- ThAuSi [P-6m2]: PBEsol, harmonic minimum PBEsol ω_opt at Γ (< 0 if imaginary) 37 cm^-1, GGA-PBEsol frequency of the top Gamma-point phonon excluding the LO shift 322 cm^-1, min ω_ph(q) over cell-doubling q (PBEsol, < 0 if imaginary) 39 cm^-1, most negative phonon frequency (PBEsol, 0 if no imaginary modes) 0 cm^-1, highest phonon frequency calculated with PBEsol 352 cm^-1, PBEsol mean phonon frequency ⟨ω⟩ 148 cm^-1